Compound	Symmetry	Case	Functional	Remark	Result
tetragonal CrFe5Al4(110) slab	P4/mmm	8.0 Å thick layer	PBEsol	doubtful	mean distance to the nearest neighbour 2.413 Å; distance between the film's outermost nuclei 6.500 Å; shortest distance between two atoms 2.272 Å
MnP-type RhAs(100) slab	-	5.6 Å thick layer	r2SCAN	-	mean distance to the nearest neighbour 2.399 Å; distance between the film's outermost nuclei 4.987 Å; shortest distance between two atoms 2.396 Å
hexagonal La6RuSn2(10-10) slab	P-62m	14.5 Å thick layer	r2SCAN	-	mean distance to the nearest neighbour 3.102 Å; distance between the film's outermost nuclei 13.43 Å; shortest distance between two atoms 2.836 Å
Se	-	(001) film, approximately 11 Å thick, with S on the outermost Se sites	rev-vdW-DF2	-	mean distance to the nearest neighbour 2.344 Å; height between the outermost atoms 9.331 Å; distance from a replaced site to the nearest atom of the rest of the film 2.256 Å
trigonal VMo3Ga2C2(11-20) slab	P3m1	6.0 Å thick layer	r2SCAN	-	mean distance to the nearest neighbour 2.171 Å; distance between the film's outermost nuclei 4.801 Å; shortest distance between two atoms 1.911 Å
orthorhombic WPt2(001) slab	Cmcm	6.8 Å thick layer	r2SCAN	-	mean distance to the nearest neighbour 2.678 Å; distance between the film's outermost nuclei 4.523 Å; shortest distance between two atoms 2.650 Å
orthorhombic Ca2Zn3Ge(110) slab	Pmc2_1	7.6 Å thick layer	PBEsol	-	mean distance to the nearest neighbour 2.669 Å; distance between the film's outermost nuclei 6.519 Å; shortest distance between two atoms 2.439 Å
SrAgTeF	P4/nmm	(100) surface, 4.3 Å film	HSE06	-	mean distance to the nearest neighbour 2.577 Å; distance between the film's outermost nuclei 3.508 Å; shortest distance between two atoms 2.381 Å